Simulation summary

formula; symmetry; functional; remark; energy of mixing from Tl3NbSe4 and Tl3TaSe4 in the I-43m structure [meV/atom]
ordered Tl3Ta0.5Nb0.5Se4; #215; r2SCAN meta-GGA; doubtful: it includes the strain energy of another functional's geometry; 0.032